Calculated properties

Formula	Case	Functional	Remark	Lower limit of log10 of the uptake-rate ratio Cu(111)/SiOCH at 150 °C	Lower limit of log10 of the uptake-rate ratio Cu(111)/SiOCH at 250 °C	Lower limit of log10 of the uptake-rate ratio Cu(111)/SiOCH at 350 °C	Upper bound of log_10(r_Cu(111)/r_SiOCH), r = uptake rate, at 150 °C	Upper bound of log_10(r_Cu(111)/r_SiOCH), r = uptake rate, at 250 °C	Upper bound of log_10(r_Cu(111)/r_SiOCH), r = uptake rate, at 350 °C
clean Cu(111) vs. methylated amorphous SiO2 as a proxy for SiOCH, with Si-CH3 and OH densities of 2.8 and 1.4 nm⁻²	initial uptake of tricarbonyl(1,3-cyclohexadiene)ruthenium after the inhibitor bis(dimethylamino)dimethylsilane (100 Pa; a layer with a one-molecule gap in each cell wherever it stays, which leaves SiOCH with none), precursor partial pressure 10 Pa	transition-state theory on rev-vdW-DF2//r²SCAN+rVV10 (no better than guessing on published processes)	this method missed its lab check on sticking probabilities; first steps on ideal surfaces, not a film's selectivity; one patch of a glass that a learned potential made; the limits are for a further step that takes 1 s or no time; the slab may have a lower form; this approach missed its lab check on selectivity	12.0	7.8	4.9	17.6	15.2	13.3